When B2BaCPt2 [I4/mmm, #139] is calculated with r²SCAN, the magnetic moment per atom is 0.0 μB/atom. We ran r²SCAN on B6HTi3 [R3, #146] and found that its magnetic moment per atom is 0.0 μB/atom. When AlNYZr2 [Cmcm, #63] is calculated with r²SCAN, the magnetic moment per atom is 0.0 μB/atom. We ran r²SCAN on As2O3 (diarsenic trioxide) [R3m, #160] and found that its magnetic moment per atom is 0.0 μB/atom. When Be3Ir2Rh2 [I4/mmm, #139] is calculated with r²SCAN, the magnetic moment per atom is 0.0 μB/atom. When InSbO4 [P2/c] is calculated with r²SCAN, the magnetic moment per atom is 0.0 μB/atom. We ran r²SCAN on Cs2Pt7 [P6/m, #175] and found that its magnetic moment per atom is 0.0 μB/atom. When CuI [F-43m] is calculated with r²SCAN+rVV10, the magnetic moment per atom is 0.0 μB/atom. We ran r²SCAN on As2Fe2U [I4/mmm, #139] and found that its magnetic moment per atom is 1.6 μB/atom. When Be2Pt [Fd-3m, #227] is calculated with PBE, the magnetic moment per atom is 0.0 μB/atom. We ran r²SCAN on Al2AuIr4Zr [P4/mmm, #123] and found that its magnetic moment per atom is 0.0 μB/atom. We ran r²SCAN on Bi2KO6Sr [Pmc21, #26] and found that its magnetic moment per atom is 0.0 μB/atom. We ran PBE on In8Pt3 [Cmmm, #65] and found that its magnetic moment per atom is 0.0 μB/atom. We ran r²SCAN on Cs2Pd3Bi [R-3m] and found that its magnetic moment per atom is 0.0 μB/atom. When AlMgO4Sc [P2/m, #10] is calculated with PBE, the magnetic moment per atom is 0.0 μB/atom. We ran r²SCAN+rVV10 on δ-MoN [P63mc] and found that its magnetic moment per atom is 0.0 μB/atom. When CuTe3Zn2 [Cmc21, #36] is calculated with PBE, the magnetic moment per atom is 0.0 μB/atom. We ran r²SCAN+rVV10 on orthorhombic SrPbO3 [Pnma] and found that its magnetic moment per atom is 0.0 μB/atom. We ran r²SCAN+rVV10 on RbGeI3 (rubidium germanium triiodide) [P212121, #19] and found that its magnetic moment per atom is 0.0 μB/atom. We ran HSE06+D3 on ZnTiN2 (zinc titanium nitride) [P3m1, #156] and found that its magnetic moment per atom is 0.0 μB/atom. When olivine-type Mg2Se4Sn is calculated with r²SCAN+rVV10, the magnetic moment per atom is 0.0 μB/atom. We ran r²SCAN on Cu2LaLu [Fm-3m, #225] and found that its magnetic moment per atom is 0.0 μB/atom. When Al4As2GeI2 [C2221, #20] is calculated with HSE06+D3, the magnetic moment per atom is 0.0 μB/atom. We ran r²SCAN on ClNa3O4W [P21, #4] and found that its magnetic moment per atom is 0.0 μB/atom.